Simulation summary

Compound	Symmetry	System	Functional	Work function [eV]	measured
fluorite-type cobalt disilicide	Fm-3m	(111)-oriented surface, t_film = 9.2 Å	DFT (PBEsol)	5.24	CoSi2 (Fm-3m): work function 4.4 eV (approximate mid-value of reported values)
Ir4ZnAlB4	C2/m	(110) surface, 11.3 Å film	DFT (PBEsol)	4.95	-